Compound  System  Theory  Remark  Optical permittivity along a  Optical permittivity along b  Optical permittivity along c
rutile TiO2 with 1 Ti replaced by Al and 1 by Ta in a supercell of 8 formula units  most stable candidate in the search, -2% biaxially strained (110) layer with Cm symmetry, rutile prototype axes with b ≥ a  PBEsol  the same calculation in PBEsol on the r2SCAN+rVV10 structure missed its lab check; for one orientation of the dopants  6.16  6.16  7.24